Simulation summary

RPBE ΔSCF on r²SCAN+rVV10 geometries run on bare Cu(111) surface, surface Cu atom (bonded to 9 Cu, and to Cl of the adsorbate; 0.1 Å above the adsorbate-free surface's top heavy atom; one of 4 alike) beside reacted SiCl4 (split into Cl3Si (on Cu) and Cl (on Cu)), adsorbed at an areal density of 1.14/nm² (remark: its lab check passed, but had no case like this; other products may be lower) finished: copper 2p3/2 electron binding energy below the Fermi level after calibration against a single experimental peak = 932.55 eV, Cu 2p3/2 relative binding energy (substrate line set to zero) = -0.26 eV